We ran HSE06 on F2 K3 Na1 O6 P2 (space group P-3m1, #164) and found that its total magnetic moment per atom is 0.00 μB per atom.
We ran r²SCAN on Cd1 Mg1 (space group Pm-3m, #221) and found that its total magnetic moment per atom is 0.00 μB per atom.
We ran r²SCAN on H2 Na2 Pd1 (space group I4/mmm, #139) and found that its ΔE_f is -0.32 eV/atom.
We ran r²SCAN on B2 Be1 Ir2 (space group I4/mmm, #139) and found that its ΔE_f is -0.46 eV/atom.
When As4 In1 Na1 Si2 (space group I-4, #82) is calculated with r²SCAN+rVV10, the V/N is 24.2 Å³ per atom.
We ran vdW-DF-cx on Ba1 S4 Sn1 Zn1 (space group I-4, #82) and found that its calculated density is 3.99 g/cm^3. Measurements on Ba1 S4 Sn1 Zn1 (orthorhombic, Fdd2) find a density of 3.84 g/cm³ (directly measured, not X-ray).
When AlSbO3 (space group P-31m) is calculated with r²SCAN+D4, the calculated density is 3.69 g/cm^3 and the decomposition energy (negative if stable) is 20 meV per atom.
When RaCd2As2 (space group P-3m1) is calculated with r²SCAN+rVV10, the calculated minimum vertical gap between the valence and conduction bands is 0.49 eV.
We ran r²SCAN on 1T-TiSe2 (space group P-3m1) and found that its total magnetic moment per atom is 0.00 μB per atom.
We ran HSE06, on the structure from r²SCAN+rVV10, of the electrons alone, at long wavelengths on As1 F6 K1 (space group F-43m, #216) and found that its refractive index n (HSE06) is 1.332 and its Δn (HSE06) is 0.000.
We ran r²SCAN+D4 on Bi1 I6 Sb1 (space group P312, #149) and found that its calculated density is 5.22 g/cm^3 and its decomposition energy (negative if stable) is 4 meV per atom.
When Zr2CS MAX phase is calculated with r²SCAN+rVV10, from the optical spectrum, the free-carrier plasma frequency ω_p is 3.30 eV.